r²SCAN gives CdCuF₆Na in P-31c, no. 163 a magnetic moment of 0.22 μB per atom.

r²SCAN+U gives Mg30ZnCoO32 in P4/mmm a magnetic moment of 0.05 μB per atom.

r²SCAN predicts that Ra4YIr3O12 in R-3m has a magnetic moment of 0.00 μB per atom.

r²SCAN+U predicts that I₈Mn₂PuRb in P-3, no. 147 has a magnetic moment of 1.25 μB per atom.